First-principles data

Compound & Space group & Theory & Formation energy [eV atom⁻¹] \\
\hline
Ba$_{2}$Y(CO$_{3}$)$_{2}$F$_{3}$ & No. 60 & DFT (r2SCAN) & -3.05 \\